DFT results

Crystal, Symmetry, Theory, Result
BaSr2O3, Immm, DFT-r2SCAN, barium electric field gradient (Vzz) 8.54 ×10²¹ V/m²; Ba quadrupolar asymmetry parameter ηQ 0.54; unsigned quadrupole coupling constant (QCC) of Ba 48.7 MHz; highest-frequency Ba NQR line 25.5 MHz; strontium electric field gradient (Vzz) 2.37 ×10²¹ V/m²; Sr quadrupolar asymmetry parameter ηQ 0.90
hcp Hf, P63/mmc, DFT-r2SCAN, hafnium electric field gradient (Vzz) 8.98 ×10²¹ V/m²; Hf quadrupolar asymmetry parameter ηQ 0.00; unsigned quadrupole coupling constant (QCC) of Hf 732 MHz; highest-frequency Hf NQR line 157 MHz